Simulation summary

With r²SCAN, we obtain for ThSi2-type BaGe2 [I41/amd] an ω$_p$ of 2.7 eV, a root-mean-square Fermi velocity of 0.45 ×10⁶ m/s, a spin-summed Fermi-level DOS of 0.39 per eV per atom, a λ of 0.84, an electron–phonon transport coupling constant λ$_{tr}$ of 0.80 and a phonon energy at 50% of the integrated transport EPC strength λ$_{tr}$ of 9.5 meV. With r²SCAN, we obtain for SmCuSn [P63mc] an ω$_p$ of 1.8 eV, a root-mean-square Fermi velocity of 0.47 ×10⁶ m/s, an electron–phonon coupling-weighted log-average phonon energy ħω_log of 13 meV, an α²F(ω)/ω-weighted RMS phonon energy of 14 meV, a λ⟨ω²⟩ of 18 meV² and a phonon energy ħω where cumulative λ(ω) reaches λ/2 of 13 meV.